Computed values

[ωB97M-V//r2SCAN+rVV10 with a CCSD(T) cluster correction] Si(100)-(2×1), with one H on each dimer atom, reaction Si-H* + B2H6 → Si-B2H5* + H2 (ligand exchange on a hydrogen-ended surface), 1.18 nm² cell (remark: not checked against measurements): energy of adsorption before reaction, with negative values for bound states = -0.26 eV
[ωB97M-V//r2SCAN+rVV10] amorphous SiO₂ with 4.1 OH/nm², reaction O-Si(nPr)Cl2* + H2O → O-Si(nPr)Cl(OH)* + HCl (co-reactant's ligand exchange; following O-H* + Si(nPr)Cl3 → O-Si(nPr)Cl2* + HCl; the grafted Si is bonded to one O of the surface), in-plane supercell area 1.45 nm² (remark: not checked against measurements; one patch of a glass that a learned potential made): energy of adsorption before reaction, with negative values for bound states = -0.53 eV, net reaction energy including product desorption, from separated reactants to separated products = -0.17 eV, reaction energy from separated reactants to adsorbed products, before desorption = -0.35 eV, desorption energy of the gaseous product = 0.19 eV
[rev-vdW-DF2//r2SCAN+rVV10] clean Si(001) 2×1, reaction H2O(g) → OH* + H* (dissociative adsorption) at neighbouring atoms of two dimers in one row (bare Ge and bare Ge), in-plane supercell area 2.36 nm² (remark: not checked against measurements; the adsorbed state is at another site): energy of adsorption before reaction, with negative values for bound states = -0.78 eV
[HSE06-D3(BJ)//r2SCAN+rVV10] bare amorphous HfO2, etch step CF3I(g) → CF3 (on 1 Hf and 1 O) + I (on 1 Hf) (CF3I breaking its C-I bond), 1.19 nm² cell (remark: not checked against measurements; one patch of a glass that a learned potential made): energy of adsorption before the reaction step (negative if bound) = -0.98 eV, ΔE from the separated reactants to the product = -2.34 eV